Formula	Space group	Case	Method	Remark	Result	lab value
Pb5MgSe3S3	P4/mmm	-	DFT-PBEsol	doubtful: the gap is so narrow that the bands may be inverted	hole effective mass m_h* harmonically averaged over directions 0.119 mₑ	-
CdLa2MnO6	R-3	-	HLE17	-	hole effective mass m_h* harmonically averaged over directions 2.192 mₑ; maximum local spin moment 3.029 Bohr magnetons	-
Ti2Pd2GaSb	Ama2	at 2.5 GPa	DFT (r2SCAN)	-	hole effective mass m_h* harmonically averaged over directions 0.930 mₑ	-
Sr4TaNbO9	P3c1	-	DFT-PBEsol	doubtful	hole effective mass m_h* harmonically averaged over directions 4.823 mₑ	-
Mg5ZnSe3Te3	P3m1	under biaxial strain of +0.75% in the (11-20) plane	DFT-PBEsol	-	hole effective mass m_h* harmonically averaged over directions 0.385 mₑ; ΔE vs. the undeformed cell 0.616 meV per atom; half-trace of the in-plane stress tensor (compression negative) 0.481 GPa	-
Cd2GeO4 (cadmium orthogermanate)	I4/mmm	-	BEEF-vdW	-	hole effective mass m_h* harmonically averaged over directions 1.741 mₑ; VRH shear modulus G 60.02 GPa; E_Hill 158.0 GPa; elastic tensor component C11 208.1 GPa; elastic tensor component C12 83.89 GPa	-
Ca3CdNb2O9	P-3m1	-	DFT (r2SCAN)	doubtful	hole effective mass m_h* harmonically averaged over directions 1.292 mₑ	-
Cs2SnF2I4	I4/mmm	-	DFT-PBEsol	doubtful	hole effective mass m_h* harmonically averaged over directions 0.832 mₑ	-
Rb3NbO4	I-42m	under biaxial strain of +3% in the (100) plane	SCAN+rVV10	doubtful	hole effective mass m_h* harmonically averaged over directions 4.176 mₑ	-
CuBiTe2	I-42d	-	AK13	-	hole effective mass m_h* harmonically averaged over directions 0.517 mₑ	-
ZrHfSnS6	P3m1	-	DFT (LDA)	-	hole effective mass m_h* harmonically averaged over directions 0.780 mₑ	-
ZnInPTe	R3m	-	optPBE-vdW	doubtful: the gap is so narrow that the bands may be inverted	hole effective mass m_h* harmonically averaged over directions 0.095 mₑ	-
Mg3FeO4	Cmmm	-	DFT (r2SCAN)	not the ground state	hole effective mass m_h* harmonically averaged over directions 5.048 mₑ; maximum local spin moment 3.510 Bohr magnetons	-
YAgTe2	C2/m	-	DFT (LDA)	-	hole effective mass m_h* harmonically averaged over directions 0.251 mₑ	-
C16H28N2O2Hg	C2	-	r2SCAN+rVV10	-	hole effective mass m_h* harmonically averaged over directions 4.551 mₑ	-
In4GaScSb6	Pmm2	-	rSCAN	-	hole effective mass m_h* harmonically averaged over directions 0.198 mₑ	-
C4H6O2Te2	P-1	-	TASK	-	hole effective mass m_h* harmonically averaged over directions 1.898 mₑ	-
CuGaSi2O6	R3	at p = 5 GPa	DFT (r2SCAN)	doubtful	hole effective mass m_h* harmonically averaged over directions 4.524 mₑ	-
Ca2ScTaO6	P4/mmm	-	DFT-PBEsol	doubtful	hole effective mass m_h* harmonically averaged over directions 0.714 mₑ	-
C18H16N2S4	P-1	-	r2SCAN+D3(BJ)	doubtful	hole effective mass m_h* harmonically averaged over directions 4.971 mₑ	-
TaNbI6Br2	C2	uniaxially strained by +0.75% along [010]	SG4	doubtful	hole effective mass m_h* harmonically averaged over directions 0.809 mₑ	-
r-boron nitride	R3m	at p = 4.5 GPa	DFT (LDA)	doubtful	hole effective mass m_h* harmonically averaged over directions 0.871 mₑ	-
MgCdS2	P3m1	(10-10) in-plane biaxial strain of +2%, no out-of-plane cell relaxation	DFT (r2SCAN)	-	hole effective mass m_h* harmonically averaged over directions 0.595 mₑ; ΔE vs. the undeformed cell 7.711 meV per atom; half-trace of the in-plane stress tensor (compression negative) 2.471 GPa	-
RbAlSe2O8	P-3m1	-	optB88-vdW	doubtful	hole effective mass m_h* harmonically averaged over directions 2.596 mₑ	-
higher manganese silicide Mn4Si7	-	uniaxially strained by -1.6% along [001]	HISS	doubtful	hole effective mass m_h* harmonically averaged over directions 1.546 mₑ	-
Rb2K2CdP2	R-3m	-	DFT (r2SCAN)	-	hole effective mass m_h* harmonically averaged over directions 2.024 mₑ; VRH shear modulus G 7.79 GPa; E_Hill 20.16 GPa; elastic tensor component C11 28.66 GPa; elastic tensor component C12 11.49 GPa	-
Ca2AuP	R3m	-	DFT-PBEsol	doubtful: the gap is so narrow that the bands may be inverted	hole effective mass m_h* harmonically averaged over directions 0.572 mₑ	-
Lu4Si3GeO14	R-3m	-	DFT-PBEsol	-	hole effective mass m_h* harmonically averaged over directions 1.409 mₑ	-
orthorhombic perovskite bismuth indate	Pna2_1	uniaxially strained by -0.8% along [010]	DFT-PBEsol	-	hole effective mass m_h* harmonically averaged over directions 2.345 mₑ; ΔE vs. the undeformed cell 0.398 meV per atom; uniaxial stress (tension positive) -0.983 GPa	-
MnSnCl6	P312	-	DFT (r2SCAN)	not the ground state; doubtful	hole effective mass m_h* harmonically averaged over directions 1.036 mₑ	-
ε-tellurium tetraiodide	-	under biaxial strain of -1.2% in the (001) plane	DFT (LDA)	doubtful	hole effective mass m_h* harmonically averaged over directions 1.684 mₑ	-
ZnTe	P6422	-1% biaxial strain in the (10-10) plane	DFT-PBEsol	-	hole effective mass m_h* harmonically averaged over directions 0.104 mₑ; ΔE vs. the undeformed cell 2.122 meV per atom; half-trace of the in-plane stress tensor (compression negative) -1.075 GPa	unstrained ZnTe (F-43m): hole mass 0.65 m_e (298 K)